We ran EV93 on the (10-11) face of CoAs2O6 (P-31m) (slab thickness = 9.1 Å) (remark: not the ground state) and found that its VBM depth below vacuum is 5.94 eV. When the neutral oxygen interstitial (O_i) in Ga3N2P (R3) (24-atom host supercell, chemical potentials taken from the elemental phases) is calculated with r²SCAN, the formation energy E_f is -0.59 eV. When the (110) surface of VIrCuGa (F-43m) (10.5 Å film) is calculated with r²SCAN (remark: doubtful: the cells may be in different spin or electronic states, so their differences needn't come from the stated change), the magnetic moment is 0.21 Bohr magnetons per atom. When Si substituting for Fe in D019 Fe3Ga (P63/mmc) (1 in 18) is calculated with GGA-PBEsol, the energy of substitution is -0.46 eV. We ran HSE on neutral gallium on the silicon site (Ga_Si) in GaFe3Si2 (P6/mmm) (36-atom host supercell, chemical potentials taken from the elemental phases) (remark: doubtful: it includes the strain energy of another functional's geometry) and found that its formation energy E_f is 0.24 eV. We ran HSE on the (11-20) face of Al4InAs4Sb (R3m) (slab thickness = 8.3 Å) and found that its surface energy σ is 0.64 J m⁻². When the (110) face of Al5Ni3Pt2 (P2/m) (slab thickness = 5.4 Å) is calculated with r²SCAN, the average nearest-neighbor distance ⟨dNN⟩ is 2.400 Å, the extent of the slab's atomic coordinates along the surface normal is 4.449 Å and the min. internuclear distance is 2.302 Å. We ran HISS on neutral aluminum on the gallium site (Al_Ga) in ordered YGa1.5Al1.5 (R-3m) (32-site supercell) and found that its average DOS within approximately ±0.4 eV of the Fermi level is 0.284 states/eV per atom. When carbon-site nitrogen (N_C) (6-fold site) in Cr3C2 (chrome carbide) (Cmcm) (1 out of 12) is calculated with HSE12s (remark: doubtful: the cells may differ in a second way, such as a distortion that only some of them made, so their differences needn't come from the stated change), the average DOS within approximately ±0.4 eV of the Fermi level is 0.432 states/eV per atom. We ran MACE-MPA-0 (machine-learned potential) on Ni4Zr3Si3Ge (Imm2) and found that its vt (polycrystal) is 3.869 km/s and its Debye temperature from elastic constants is 522.2 K. We ran r²SCAN on barium-site rubidium (Rb_Ba) (site 2 of 3) in Hf4Ba5S13 (I4/mmm) (1 out of 10) and found that its energy of substitution is 3.26 eV. We ran HSE on W4TaZr (P6_3mc) and found that its bulk modulus B0 is 253 GPa. When Ge substituting for O in Ag3NO3Se (R3c) (1 in 12) is calculated with DD-r2SCANH, the calculated widest DOS gap near the Fermi level EF is 1.851 eV and the calculated energy gap between occupied and unoccupied states is 1.851 eV. We ran r2SCAN+D3(BJ) on TiSe2 (C2/m) and found that its a-axis lattice constant is 6.122 Å, its lattice constant b is 3.532 Å and its lattice parameter c is 6.562 Å. When a neutral missing scandium atom (v_Sc) (site 1 of 2) in TiSc4N5 (I4/mmm) (50-site supercell) is calculated with GGA-PBEsol, the average DOS within approximately ±0.4 eV of the Fermi level is 0.103 states/eV per atom. We ran GGA-PBEsol on FeCsS2O8 (P-3) (remark: not the ground state) and found that its GH is 19.95 GPa, its Young's modulus E in the Hill approximation is 47.68 GPa, its C11 is 67.55 GPa and its C12 is 6.28 GPa.